HSE06 on r²SCAN+rVV10 geometries run on polar orthorhombic ZrO2 (space group 29) with cation-site Sc at 6.25% and compensating O vacancies on 1.56% of the O sublattice, (111) film at +1% biaxial strain, one quasi-random Zr30Sc2O63 cell, uniform polarization reversal through the tetragonal structure finished: calculated E_gap (at the transition state) = 5.33 eV
CCSD(T)//ωB97X-D3(BJ) run on gaseous AlHCl, name: chlorohydridoaluminium (remark: not checked against measurements) finished: VIE = 8.27 eV, vertical electron affinity (VEA) = 1.22 eV, EA_ad = 1.62 eV, VDE of the anion = 1.99 eV